formula & theory & remark & result \\
\hline
CoGa$_{3}$/c-BN (110) & r2SCAN with HSE06 band edges & this method failed its lab check & electron barrier 2.70 eV; hole barrier 3.08 eV \\
crystalline Nb3HfN4 on amorphous ZrO2 with 7 O/nm² between them & r2SCAN with HSE06 band edges & a learned potential made the glass; doubtful & hole barrier 2.901 eV \\